First-principles data

formula, symmetry, case, method, result
HfN6Nb2V3, "P3m1, no. 156", [11-20] axis strained uniaxially by +1%, PBE, cell parameter a 2.921 Å; unit-cell edge length c 16.01 Å; theoretical density 8.386 g/cm³; ⟨dNN⟩ 2.132 Å; minimum distance from Hf to its nearest neighbors 2.216 Å; largest Hf–ligand distance in the first coordination shell 2.239 Å
LiAgIn2Te4, I-4, -, PBEsol, cell parameter a 6.426 Å; unit-cell edge length c 12.66 Å; theoretical density 5.429 g/cm³; ⟨dNN⟩ 2.743 Å